First-principles data

Within r²SCAN, Mg on Si's site at the Si core of the basal 30° Shockley partial in hexagonal SiC (space group P6$_{3}$mc, #186) (4H polytype, Burgers vector 1/3⟨1-100⟩, line along ⟨11-20⟩, glide plane (0001), core structure: glide set, with its core atoms paired along the line, one defect per 12.3 Å of line) (remark: this method missed its lab check in Si) is found to have an E$_{b}$ to the dislocation (E$_{b}$ > 0 attractive), E$_{F}$ at midgap, q$_{core}$ = 0, q$_{bulk}$ = -2 of 1.30 eV, a defect–dislocation binding energy for q = 0, positive for attraction of 2.60 eV, a defect–dislocation binding energy for q = -1, positive for attraction of 1.08 eV and a defect–dislocation binding energy for q = -2, positive for attraction of 0.76 eV.